HSE06 (partly with r2SCAN force constants) + T-matrix and Boltzmann transport predicts that S on O's site in α-Ga2O3 in R-3c (neutral, averaged over directions) (remark: the same calculation in r2SCAN missed its lab check) has a critical defect concentration for a 10% drop in κ$_L$ at 300 K of 9.5e+19 cm⁻³.
HSE06 (partly with r2SCAN force constants) + T-matrix and Boltzmann transport gives a Fe$_{\mathrm{i}}$ center in α-Al$_2$O$_3$ in R$\bar{3}$c, no. 167 (spin-1/2 defect with q = +3, phonon-electron scattering omitted, mean over crystal directions) (remark: the same calculation in r2SCAN missed its lab check on dopants that give free carriers; the defect's scattering is probably a little low; leaves out scattering by the defect's spin or reorientation) a critical defect concentration for a 10% drop in κ$_L$ at 300 K of 2.4e+19 cm⁻³ and a critical defect concentration for a 50% drop in κ$_L$ at 300 K of 3.7e+20 cm⁻³.
r2SCAN + T-matrix and Boltzmann transport gives V on Zn's site in ZnInGaO4 in R3m (ordered model, charge +3, no free-carrier scattering, averaged over directions) (remark: this method missed its lab check on dopants that give free carriers; the defect's scattering is probably a little low; the real, disordered material conducts heat much less well) a critical defect concentration for a 10% drop in κ$_L$ at 300 K of 1.7e+19 cm⁻³ and a critical defect concentration for a 50% drop in κ$_L$ at 300 K of 4.1e+20 cm⁻³.
HSE06 (partly with r2SCAN force constants) + T-matrix and Boltzmann transport predicts that a Fe$_{\mathrm{C}}$ center in 3C-SiC in F$\bar{4}$3m, no. 216 (+3 charge state with 3 unpaired spins, iron displaced to an interstitial-like position next to its vacated site, excluding scattering by free carriers) (remark: the same calculation in r2SCAN missed its lab check on dopants that give free carriers; the defect's scattering is probably a little low; leaves out scattering by the defect's spin or reorientation; may not be converged in the phonon mesh; from a small supercell, whose images affect the defect strongly) has a critical defect concentration for a 10% drop in κ$_L$ at 300 K of 1.8e+18 cm⁻³ and a critical defect concentration for a 50% drop in κ$_L$ at 300 K of 3.1e+19 cm⁻³.
r2SCAN + T-matrix and Boltzmann transport predicts that a Cr$_{\mathrm{In}}$ center in bixbyite In$_2$O$_3$ in Ia$\bar{3}$, no. 206 (In site with C2 symmetry, neutral charge state, 3 unpaired electrons) (remark: this method missed its lab check; leaves out scattering by the defect's spin or reorientation) has a critical defect concentration for a 10% drop in κ$_L$ at 300 K of 2.6e+20 cm⁻³.